Simulation summary

SevenNet-l3i5 (machine-learned potential) predicts that SiGe₃S₄ (Cm) (remark: doubtful: it includes the strain energy of another functional's geometry) has a SiS–GeS mixing energy (Cmc21 endmembers as reference) of 5.803 meV/atom.